- diamond cubic Si, complex formed by substitutional Ga and Mn in an interstitial position, charge 0, spin 2, about Cs symmetry, nucleus: Si with 3 Si at 2.34 to 2.39 Å, 1 Ga at 2.45 Å and 1 Mn at 2.77 Å, 2.77 Å from the atom with the most spin: PBEsol on HSE06 geometries (remark: the isotropic part lacks core polarization) ²⁹Si isotropic hyperfine coupling constant -5.66 MHz, anisotropic ²⁹Si hyperfine constant b (A∥ = a + 2b) -1.23 MHz
- 4H-SiC, complex formed by a Ti atom occupying a Si lattice site and a native C interstitial, 4H polytype, charge -1, spin 1/2, on the quasi-cubic site of Si, about Cs symmetry, nucleus: Si with 4 C at 1.80 to 1.90 Å, 2.62 Å from the atom with the most spin, mean of 2 alike: hybrid DFT (HSE06) (remark: the isotropic part lacks core polarization) ²⁹Si isotropic hyperfine coupling constant -141 MHz, anisotropic ²⁹Si hyperfine constant b (A∥ = a + 2b) -9.24 MHz
- β-Si3N4, Ir in an interstitial position, charge -2, spin 1/2, about C3h symmetry, nucleus: Si with 4 N at 1.78 to 1.86 Å and 1 Ir at 2.45 Å, 2.45 Å from the atom with the most spin, mean of 3 alike: hybrid DFT (HSE06) (remark: this charge is never the stable one; the isotropic part lacks core polarization) ²⁹Si isotropic hyperfine coupling constant -7.39 MHz, anisotropic ²⁹Si hyperfine constant b (A∥ = a + 2b) -4.75 MHz
- zinc-blende Si0.5Ge0.5, complex formed by a Sn atom occupying a Ge lattice site and a Si vacancy defect, an ordered alloy, charge -1, spin 1/2, about Cs symmetry, nucleus: Si with 4 Ge at 2.40 to 2.46 Å, 4.54 Å from the atom with the most spin: hybrid DFT (HSE06) (remark: sensitive to the k-mesh; the isotropic part lacks core polarization) ²⁹Si isotropic hyperfine coupling constant 5.75 MHz, anisotropic ²⁹Si hyperfine constant b (A∥ = a + 2b) 1.03 MHz